Calculated properties

Within PBEsol+D3(BJ), Ag1 Rb1 S1 in P4/nmm (remark: without LO-TO splitting) is found to have a top zone-centre optical mode of 243 cm-1.

Within r²SCAN, ZrN in P63/mmc (-1.5% biaxial strain in the (11-20) plane, other dimensions held) (remark: without LO-TO splitting) is found to have a top zone-centre optical mode of 660 cm-1.

C3 Ge1 Ta4 in P-43m ([001] axis strained uniaxially by +1%) was studied in LDA (remark: without LO-TO splitting), where its top zone-centre optical mode equals 698 cm-1.

Ag2 C1 Sr2 Te1 in P-6m2 was studied in PET-OMat-S (machine-learned potential) (remark: without LO-TO splitting), where its top zone-centre optical mode equals 204 cm-1.